Within r²SCAN+rVV10, CaCdO2 (Fd-3m) is found to have an energy of formation of -2.3 eV per atom.
Within r2SCAN, Rb2Ti2O5 (C2/m) is found to have an energy of formation of -2.9 eV per atom.
monoclinic Na5Ca7Co4N12 (Pm, no. 6) was studied in r2SCAN, where its energy of formation equals -0.5 eV per atom.
Within r2SCAN, orthorhombic Th2Hf3 (Cmcm, no. 63) is found to have an energy of formation of 0.1 eV per atom.
Within r2SCAN, ZrWMn (Imma) is found to have an energy of formation of -0.1 eV per atom.
rhombohedral GaGeTe (R-3m, no. 166) was studied in r²SCAN+rVV10, where its energy of formation equals -0.3 eV per atom.
Within r2SCAN, tetragonal AuInGa2As2Te2 (P-4m2, no. 115) is found to have an energy of formation of -0.3 eV per atom.
Within r²SCAN+rVV10, monoclinic BiSb(PO4)2 (Pm, no. 6) is found to have an energy of formation of -2.1 eV per atom.
Within r²SCAN+rVV10, triclinic Na8Ti8S31 (P1, no. 1) is found to have an energy of formation of -1.2 eV per atom.
orthorhombic GdSn22TaO48 (Cmm2, no. 35) was studied in r²SCANh, where its energy of formation equals -2.0 eV per atom.
Within r2SCAN, triclinic NaSr3Hf2Ta3N10 (P1, no. 1) is found to have an energy of formation of -1.4 eV per atom.
LiBa3SbO6 (R-3c) was studied in r2SCAN, where its energy of formation equals -2.5 eV per atom.
Within r²SCAN+rVV10, KBaPdTaO6 (F-43m) is found to have an energy of formation of -2.3 eV per atom.
Within r2SCAN, tetragonal ordered Cs0.5Rb0.5MgP (P4/nmm, no. 129) is found to have an energy of formation of -0.8 eV per atom.
monoclinic Ti2GeSeS4 (P21/m, no. 11) was studied in r2SCAN, where its energy of formation equals -1.2 eV per atom.
Within r²SCAN+rVV10, KNa2Y3Hg4 (P4/nmm) is found to have an energy of formation of -0.4 eV per atom.